Calculated properties

| formula | symmetry | case | functional | remark | result |
|---|---|---|---|---|---|
| the reaction CH3C(C)CO* → CH3CC* + CO* on Ru(0001) | - | - | r2SCAN+rVV10//rev-vdW-DF2 | the same calculation in rev-vdW-DF2 missed its lab check | transition-state energy relative to the adsorbed reactant 0.82 eV |
| beta-Ga2O3 | C2/m | Pd on Ga's site, in its lowest form at each charge | r²SCAN | not checked against measurements | trace of the relaxation volume tensor for q = +1, EF at the VBM 1.7 Å3; trace of the relaxation volume tensor for q = +1, EF at the CBM 8.9 Å3; dE_f/dε_∥ ((001) biaxial strain, tension positive, charge state +1, EF = E_VBM) -22 meV/%; formation energy strain slope, uniaxial tension ∥ [100], q = +1, EF − E_VBM = 0 8 meV/% |
| interstitial H near the interface of pseudomorphic Al0.25Ga0.75N on GaN(0001) | - | 0.1 Å into the Al0.25Ga0.75N from interface 2, the N face, (000-1), of GaN against Al0.25Ga0.75N, bonded to 1 Ga + 1 N at charge +1, bonded to 1 Al + 2 Ga at charge -1, Fermi level at the VBM of GaN, against H2 molecules | r²SCAN | one site in one model; not checked against measurements | defect formation energy in charge state 0 2.90 eV; defect formation energy in charge state -1 4.28 eV |
| the gas-phase reaction BeF2 → BeF + F | - | - | ωB97M(2)//PBE0-D3(BJ) | not checked against measurements | bond dissociation energy at 298 K (as an enthalpy) 679.2 kJ mol⁻¹ |
| gas-phase ion-pair formation e⁻ + HfMeCl3 → HfCl3⁺ + CH3⁻ + e⁻ | - | - | r2SCAN-D4//ωB97X-D3(BJ) | not checked against measurements | thermochemical threshold Eth(0 K) 11.10 eV |
| interstitial Al atom in densified a-SiO₂ | - | charge +1, mean over cells | r2SCAN+rVV10 on r2SCAN geometries | not checked against measurements; the glass is a bond-switching model | migration energy barrier to a distance of 10 Å, referenced to the lowest site 2.54 eV |
| Cu | Fm3̄m, no. 225 | vacancy-mediated migration of Hf, on Cu's site, paired with a vacancy of Cu | optB86b-vdW on r2SCAN geometries | not checked against measurements | migration barrier in all three dimensions 0.63 eV; highest transition-state energy among the impurity hops, referenced to the ground-state impurity–vacancy complex 0.40 eV; solute–vacancy binding enthalpy at 0 K (positive when the pair is bound) 0.19 eV |
| the gas-phase ion-pair formation e⁻ + AlMe2(OMe) → AlMe2⁺ + OCH3⁻ + e⁻ | - | - | r2SCAN-D4//ωB97X-D3(BJ) | not checked against measurements | thermochemical threshold Eth(0 K) 9.59 eV |
| α-quartz SiO2 | P3221 | Zr on Si's site next to a vacancy of O, charge +1, spin 1/2, about C1 symmetry, nucleus: O with 2 Si at 1.59 to 1.64 Å, 1.59 Å from the atom with the most spin | r2SCAN on HSE06 geometries | this charge is never the stable one; in a test radical the isotropic part was over 25% off the all-electron value | isotropic hyperfine parameter a for ¹⁷O -56.9 MHz; axial component of the ¹⁷O hyperfine tensor, (A∥ − A_iso)/2 -10.0 MHz |
| tetragonal (P42/nmc) Hf0.5Zr0.5O2 with Ge on 25% of the cation sites | - | stress-free, one quasi-random Hf12Zr12Ge8O64 cell | HSE06 on r2SCAN+rVV10 geometries | the same calculation in r2SCAN+rVV10 missed its lab check; the monoclinic phase is strongly distorted; the tetragonal cell is distorted, and is tetragonal only on average | energy relative to the m-phase 6.0 meV per formula unit |
| intermediate complex in the ligand exchange WOF₄ + AlH(CH₃)₂ → WH(O)F₃ + Al(CH₃)₂F in the gas phase | - | singlet, with both the old and the new bonds | r2SCAN-D4//ωB97X-D3(BJ) (ωB97X-V for some structures) | not checked against measurements | enthalpy change from the free reactants at 298 K -139.1 kJ mol⁻¹ |
| first intermediate in the aqueous cleavage of the Si-N bond of Si(NH2)2(OH)-NHSiH3 (a cluster model of silicon nitride) by acid hydrolysis with H3O⁺ | - | 3 further explicit waters, etchant at 1 mol/L, associative path; at this point: adduct | ωB97M-V/SMD//B3LYP-D4 | - | Si–N(leaving group) Wiberg bond index 0.77; IAO net charge q(Si) of the central atom 1.77 e; IAO charge on the leaving N -1.19 e |
| GaAs | F4̄3m, no. 216 | under a constant hydrostatic pressure of 4 GPa, in tension along [111], other stresses relaxed, stress and strain counted from the hydrostatic state | PBEsol | - | true tensile stress at 1% strain 1.45 GPa; true tensile stress at 2.5% strain 3.55 GPa; true tensile stress at 5% strain 6.92 GPa; true tensile stress at 7.5% strain 9.99 GPa; true tensile stress at 10% strain 12.7 GPa; true tensile stress at 12.5% strain 14.9 GPa |
| amorphous Si₃N₄ with 4.3 NH₂ and 4.3 NH per 100 Å² of surface | - | reaction [C2H2N3]* + HfCl4 → Cl* + [C2H2N3]HfCl3 at a full inhibitor layer of 1,2,4-triazole (bound by triazole + NH2* → C2H2N3* + NH3; 3.4 per nm²), less one molecule per cell,, 1.16 nm² cell, gas at 10 Pa | transition-state theory on HSE06-D3(BJ)//r2SCAN+rVV10 | not checked against measurements; its edge-sharing tetrahedra may be unusually reactive; one patch of a glass that a learned potential made; the slab has a lower form; with estimated vibrations | −kB d ln k_des/d(1/T) of the gaseous product at 250 °C 0.91 eV; 250 °C desorption rate constant of the gaseous product, as log10(k/s⁻¹) 9.3 |
| pristine aluminum (111) substrate | - | O atom (bonded to 2 H, and to Al of the surface) of intact adsorbed H2O, coverage 0.91 per nm² | PBEsol ΔSCF on r2SCAN+rVV10 geometries | its lab check passed, but had no case like this | binding energy of the O 1s photoemission line (zero at the Fermi level, calibrated using one measured line) 534.13 eV |
| amorphous Al₂O₃ layer between (001)-oriented TiN electrodes | - | O atom (bonded to 3 Al at 1.74 to 1.82 Å; 3.9 Å into the amorphous Al2O3 from the electrode's outer plane) in a stack | r²SCAN | one small model of the interface; the stack has a lower, rebuilt form | Bader partial charge q of oxygen (ground state) -1.73 e; core-hole-induced increase in on-site electron occupation for bands within about 1 eV of EF 0.00 |
| hydroxylated monoclinic HfO2(-111), with 2.3 terminal OH and 2.3 bridging OH per nm² | - | I atom (in HfI3; bonded to Hf, and to Hf of the surface; one of 2 alike) of reacted HfI4 (split into HfI3 (on Hf and O) and I (on Hf)), coverage 0.76 per nm² | r2SCAN ΔSCF on r2SCAN+rVV10 geometries | not checked against measurements; other products may be lower | ΔEB(I 3d5/2) relative to Hf-bonded I in HfI₄ gas -1.86 eV; I 3d5/2 binding-energy shift excluding final-state relaxation, relative to I bound to Hf in gaseous HfI₄ -0.87 eV; final-state term of ΔBE(I 3d5/2) vs. gas-phase HfI₄ (reference I bonded to Hf) -0.99 eV |
| hexagonal wurtzite AlN with a cation-site Zn fraction of 2.08% and an anion-site O fraction of 2.08% | - | stress-free, one quasi-random Al47ZnN47O cell, single domain | r2SCAN+rVV10 | this method missed its lab check | d33 5.1 pm/V; d31 -2.1 pm/V; d15 -2.6 pm/V; effective piezoelectric coefficient d33,f of a clamped film along c 3.93 pm/V |
| an isolated pair of neutral P and Bi atoms | - | lowest electronic state found, relative to the separate atoms | scalar-relativistic ωB97M-V | not checked against measurements | interaction potential at an internuclear distance of 0.3 Å 7385.3 eV; interaction potential at an internuclear distance of 0.35 Å 5000.7 eV; interaction potential at an internuclear distance of 0.4 Å 3495.5 eV; interaction potential at an internuclear distance of 0.45 Å 2498.1 eV; interaction potential at an internuclear distance of 0.5 Å 1827.7 eV; interaction potential at an internuclear distance of 0.6 Å 1044.5 eV |
| first transition state in the aqueous oxidation of the Si-H bond of Si(SiH3)(PH2)(OH)-H (a cluster model of silicon with phosphorus) by peracetic acid | - | 3 further explicit waters, etchant at 1 mol/L, multistep oxidation; at this point: Si-O forms and 2 H transfers | ωB97M-V/SMD//B3LYP-D4 | - | Si–H(leaving group) Wiberg bond index 0.85; IAO net charge q(Si) of the central atom 0.89 e; IAO charge on the leaving H -0.18 e; Si-O WBO (bond being formed) 0.26 |
| bare Si(100), with buckled dimers (p(2×2)) | - | etch step CCl4(g) → CCl (on 3 Si) + 3 Cl (each on 1 Si), with the surface's Si-Si parted (CCl4 breaking its C-Cl bond), 1.18 nm² cell | r2SCAN+rVV10 | - | ΔZPE from the path's initial state to the transition state -0.01 eV; change in zero-point energy from the separated reactants to the transition state -0.01 eV; ZPE correction to the reaction energy (separated reactants → product) 0.00 eV |
| Cl-passivated Si(001)-(2×1) | - | neutral P atom on Si's site, 2.36 nm² cell | HSE06-D3(BJ)//r2SCAN+rVV10 | r2SCAN+rVV10 missed its lab check; its electronic state is in doubt | ΔE(9→top), negative when favorable 0.67 eV; segregation energy to the 2nd atomic layer from the 9th (negative = energetically favored) -0.18 eV; segregation energy from layer 9 to layer 3 (between dimer rows), negative if favorable 0.22 eV; segregation energy to the 3rd atomic layer from the 9th, under a dimer row (negative = energetically favored) -0.27 eV; segregation energy from the ninth to the fourth atomic layer (between the dimer rows), negative if favourable 0.14 eV; segregation energy from the ninth to the fourth atomic layer (under a dimer row), negative if favourable -0.13 eV |
| gas-phase dissociative ionization e⁻ + MoCl3(OiPr) → MoCl2(OiPr)⁺ + Cl + 2 e⁻ | - | - | ωB97M-V//ωB97X-D3(BJ) | not checked against measurements | thermochemical threshold Eth(0 K) 11.19 eV |
| zinc-blende SiGe | F-43m | P on Ge's site next to a vacancy of Si, an ordered alloy, charge -1, spin 1, about C3v symmetry, nucleus: Si with 4 Ge at 2.40 to 2.41 Å, 2.41 Å from the atom with the most spin, mean of 3 alike | PBEsol on HSE06 geometries | the ground state is unsure | net spin within the atom's Voronoi cell 0.030 electrons |